crystal; symmetry; case; method; result
hexagonal delafossite ScCuO2; -; same cell size and shape as CuInO2; LDA; "mean nearest-neighbor separation 1.910 angstrom; average nearest-neighbor distance at the 6-coordinate Sc site 2.139 angstrom"
tetragonal Au-Ta compound AuTa; P4/mmm; same cell size and shape as AuCu; GGA-PBEsol; "mean nearest-neighbor separation 2.677 angstrom; average nearest-neighbor distance at the 12-coordinate Ta site 2.726 angstrom"